compound & space group & system & functional & remark & result \\
\hline
amorphous In-Ga-Zn oxide (In:Ga:Zn = 1:2:1) & - & O atom (neighbours Ga at 1.83 Å (which has 4 O), Zn at 1.95 Å (4 O), Zn at 1.97 Å (4 O); 2.98 Å from the defect) at an O vacancy holding one H (charge -1; as H on metal; the missing O was bonded to 1 In, 1 Ga and 1 Zn; nearest metals Ga at 1.7 Å, In at 2.1 Å, Zn at 2.5 Å, Ga at 2.9 Å and Ga at 3.1 Å) & LAK ΔSCF on r2SCAN geometries & not checked against measurements; a learned potential made the glass; it may ionize in a larger cell; metals trap two of the electrons, and in HSE06 such forms are almost never as stable as charge +1; without the cell's charged background, about 0.2 eV higher per unit of positive charge & O 1s chemical shift in binding energy, referenced to the average of all O sites in the defect-free film 0.08 eV \\
bond scission step SiH$_3$OCH(CH$_2$N(CH$_3$)$_2$)(CH$_3$)* → SiH$_2$OCH(CH$_2$N(CH$_3$)$_2$)(CH$_3$)* + H* on the Si termination of NiSi$_2$(111) & - & - & RPBE//rev-vdW-DF2 & not checked against measurements & Δ$_r$E for separately adsorbed species -0.73 eV \\
Sc + Au system (two neutral atoms in free space) & - & lowest electronic state found, relative to the separated-atom limit & scalar-relativistic r2SCAN & not checked against measurements & interaction energy ΔE$_{int}$ at 0.7 Å 706.8 eV; interaction energy ΔE$_{int}$ at 0.8 Å 413.1 eV; interaction energy ΔE$_{int}$ at 0.9 Å 249.3 eV; interaction energy ΔE$_{int}$ at 1 Å 154.4 eV; interaction energy ΔE$_{int}$ at 1.1 Å 97.11 eV; interaction energy ΔE$_{int}$ at 1.2 Å 61.40 eV \\
near-interfacial oxygen vacancy in the SiO$_2$/GaN(1$\bar{1}$00) system & - & 1.4 Å from interface 2 in a-SiO$_2$, coordinated by 2 Si & r²SCAN & one site in one model; the same calculation in HSE06 missed its lab check & trap energy E$_T$ − E$_V$ for the +2/0 transition, with respect to the GaN valence band 0.94 eV \\
β-Si3N4(0001) with 6.0 OH and 6.0 NH per nm² & - & etch step (*N)2(*NH)Si(OH) + HCl(g) → (*N)2(*NH)SiCl + H2O(g) (HCl replacing OH), 1.50 nm² cell & transition-state theory on HSE06-D3(BJ)//r2SCAN+rVV10 with a CCSD(T) cluster correction & r2SCAN+rVV10 missed its lab check on barriers; a lower path may exist; the surface is metastable, as it has a lower form & log base 10 of the number of barrier crossings per second per open site from the gas at 25 °C and 1 Torr -28.4; log base 10 of the number of barrier crossings per second per open site from the gas at 250 °C and 1 Torr -15.2; log base 10 of the number of barrier crossings per second per open site from the gas at 600 °C and 1 Torr -8.0; log10 of the rate constant in s⁻¹ for reaction from the adsorbed state at 25 °C -22.6; log10 of the rate constant in s⁻¹ for reaction from the adsorbed state at 250 °C -7.6; log10 of the rate constant in s⁻¹ for reaction from the adsorbed state at 600 °C 0.4 \\
AlH(N(CH$_3$)$_2$)* → AlH* + N(CH$_3$)$_2$* on the Al-terminated Al$_3$Ta(110) surface & - & - & harmonic transition-state theory on optB88-vdW//rev-vdW-DF2 & the same calculation in rev-vdW-DF2 missed its lab check on barriers & lg(k$_{fwd}$/s⁻¹) at 200 °C 2.5; lg(k$_{fwd}$/s⁻¹) at 300 °C 4.3; lg(k$_{fwd}$/s⁻¹) at 400 °C 5.6; log10(k$_{rev}$/s⁻¹) at 300 °C, per site at unit coverages 8.7 \\
Mo + Ru system (two neutral atoms in free space) & - & lowest-lying state found, unrestricted orbitals & scalar-relativistic r2SCAN & - & number of spin-up minus spin-down electrons with the atoms 0.3 Å apart 2; number of spin-up minus spin-down electrons with the atoms 0.35 Å apart 2; number of spin-up minus spin-down electrons with the atoms 0.6 Å apart 4; number of spin-up minus spin-down electrons with the atoms 0.7 Å apart 4; number of spin-up minus spin-down electrons with the atoms 0.8 Å apart 2; number of spin-up minus spin-down electrons with the atoms 0.9 Å apart 2 \\
monoclinic As$_2$Se$_3$ & P2$_1$/c, monoclinic & $\mathrm{Cl_{Se}}$ defect, occupying 4e with 2 As neighbours at an average 2.41 Å & DD-RSH-CAM & this method missed its lab check on levels & FWHM at room temperature of the luminescence from hole capture by a centre of charge 0 0.40 eV \\
wet-etch step in which NH$_3$ in water breaks the Si-O bond of the SiO$_2$ cluster model Si(OH)$_3$-OSi(OH)$_3$ & - & explicit solvation by 3 further H2O, 1 mol dm⁻³ etchant, by an associative mechanism & PBE0-D3(BJ)/SMD//B3LYP-D4 & this method missed its lab check & free energy of activation ΔG$_{act}$ (25 °C, max. rise from reactants or any prior minimum) 92.2 kJ/mol; log₁₀(k$_{TST}$/s⁻¹) per bond (25 °C, [etchant] = 1 M) -3.4 \\
one extra Zn atom in organosilicate glass (SiCOH) with a 1:1 methyl:Si ratio & - & total charge +1, E$_F$ halfway between the band edges, sample mean over cells with the metal at each cell's lowest-energy site & PBEsol on r2SCAN geometries & not checked against measurements; the glass is a bond-switching model & dissolution energy relative to bulk Zn 2.76 eV; insertion energy relative to an isolated Zn atom 1.18 eV \\
Co & Fm$\bar{3}$m, cubic & Co vacancy diffusion, path: a nearest-neighbour hop & RPBE & - & migration barrier 0.97 eV \\
amorphous indium zinc oxide (In:Zn = 1:2 in atomic ratio) with interstitial hydrogen & - & sample #2 (156 atoms), Fermi level at the CBM, relative to ½H$_2$ & HISS & a learned potential made the glass; not checked against measurements & most-stable-site formation energy (charge -1, only hydridic H counted at -1) 0.43 eV; defect formation energy at the lowest-energy site (q = -1, OH beside two trapped electrons) -0.08 eV \\
tetragonal perovskite BaTiO$_3$ & - & $\mathrm{Nb_{Ti}}$ defect & HSE06 + a hydrogenic model with r2SCAN's band mass & the perfect host is probably unstable at 0 K; less sure for a partly filled d or f shell; the host's gap is unsure; this method missed its lab check & (+1/0) CTL above the VBM 3.37 eV; (+1/0) CTL below the CBM 0.00 eV \\
ceria (CeO2) & Fm-3m & Mg on Ce's site & r²SCAN & this charge state isn't settled & Bader charge on Mg for defect charge state q = +4 1.78 e; Bader charge on Mg for defect charge state q = +3 1.78 e; Bader charge on Mg for defect charge state q = +1 1.77 e; Bader charge on Mg for defect charge state q = 0 1.78 e; Bader charge on Mg for defect charge state q = -2 1.79 e \\
o-HfO$_2$ (Pca2₁, polar) & - & coherently strained (011) film, -3% biaxial, single ferroelectric domain, 1-axis long, 3-axis parallel to the fluorite-referenced polarization & r²SCAN & not checked against measurements & C44 93 GPa; C55 107 GPa; C66 154 GPa \\
clean Ge(001)-2×1 & - & reaction GeCl2(g) → GeCl2* (addition to dangling bonds; the Ge atom bridges the two sites) at neighbouring atoms of two dimers in one row (bare Ge and bare Ge), 2.56 nm² cell & rev-vdW-DF2//r2SCAN+rVV10 & not checked against measurements; one of the step's bonds has already formed & adsorption energy of the reactant before it reacts (negative values mean binding) -0.80 eV \\
zinc blende ZnO with Ca on 8.33% of the cation sites & - & stress-free, one quasi-random Zn44Ca4O48 cell & GGA-PBEsol & not checked against measurements & ΔE vs. wurtzite (B4) 19.8 meV per formula unit \\
reaction of adsorbed cyclo[CCCH$_2$CH$_2$CHCHCH$_2$CH] with adsorbed O to adsorbed cyclo[CCCH$_2$CHCHCHCH$_2$CH] and OH on Rh(211) & - & - & optB88-vdW//rev-vdW-DF2 & not checked against measurements & Δ$_r$E for separately adsorbed species -0.18 eV \\
interstitial B at the Σ7 (321)[-111] symmetric tilt grain boundary in CsCl-type NiAl & - & solute coverage 1.09 atoms/nm² & GGA-PBEsol & not checked against measurements & E$_{seg}$ at the most stable site vs. the same site type in bulk NiAl (negative if bound) -2.72 eV \\
gas-phase ion-pair dissociation e⁻ + InBr$_2$I → InBr$_2$⁺ + I⁻ + e⁻ & - & - & ωB97M-V//ωB97X-D3(BJ) & not checked against measurements & thermodynamic energy threshold E$_{thr}$ at 0 K 7.40 eV \\
gas-phase dissociative electron attachment e⁻ + SiMe3(nPr) → SiMe3⁻ + nPr & - & - & ωB97M-V//ωB97X-D3(BJ) & not checked against measurements & thermodynamic energy threshold E$_{thr}$ at 0 K 2.94 eV \\
ZnO & - & $\mathrm{Cd_{Zn}}$ defect, neutral defect, directionally averaged & PBEsol (partly with r2SCAN force constants) + T-matrix and Boltzmann transport & the same calculation in r2SCAN missed its lab check & defect concentration at which κ$_{latt}$(300 K) is 10% below its defect-free value 1.7e+19 cm⁻³; defect concentration at which κ$_{latt}$(300 K) is 50% below its defect-free value 4.1e+20 cm⁻³ \\
amorphous In-Ga-Zn-O (In:Ga:Zn = 3:1:2) & - & In atom (with a share of the trapped electrons; neighbours O at 2.09, 2.17, 2.31, 2.42 and 2.45 Å; nearest metal In at 3.03 Å; 1.65 Å from the defect) at an O vacancy (charge 0; the missing O was bonded to 2 In and 1 Ga; nearest metals In at 1.5 Å, In at 1.6 Å, Ga at 2.9 Å, Ga at 3.1 Å and In at 3.4 Å) & LAK ΔSCF on r2SCAN geometries & not checked against measurements; a learned potential made the glass; it may ionize in a larger cell; includes a lasting rearrangement of the glass & In 3d chemical shift in binding energy, referenced to the average of all In sites in the defect-free film -0.33 eV \\
the Σ29 (520)[001] symmetric tilt grain boundary in diamond-cubic Si & - & - & HSE & from thin grains and few k-points, so it can be tenths of an eV off & calculated energy gap 1.37 eV; highest filled level measured from the bulk valence band maximum -0.16 eV; lowest empty level relative to the bottom of the bulk conduction band 0.07 eV \\